Ge substituting for Cu at the Σ5 (210)[001] symmetric tilt grain boundary in fcc Cu, one Ge atom per 0.14 nm² of boundary, pulled along its normal at 0 K with the lateral lattice held, 30-site bicrystal 3.6 Å across at its narrowest with boundaries 12 Å apart, strain counted from the clean bicrystal's length | DFT-r2SCAN (remark: not fully relaxed) | radius of the largest void, to the nearest nucleus (at 15% strain): 2.5 Å | largest lateral slip between neighbouring atoms (at 15% strain): 1.7 Å